Computed values

* Ni(CH2CHCH2)2 adsorbed on Ni-terminated δ-Ni2Si(100) (axes b < a < c) precovered with 22.9 Ni per nm², 1.05 nm² cell: rev-vdW-DF2 (remark: close to its periodic image, so may depend on the cell's size; an adsorbed state may be short-lived) shortest Ni_ads–Ni_surf distance 2.37 angstrom, closest C(ads)–Ni(surf) contact 1.95 angstrom, longest C–C bond in the adsorbed species 1.47 angstrom, longest intra-adsorbate Ni-C bond length 2.28 angstrom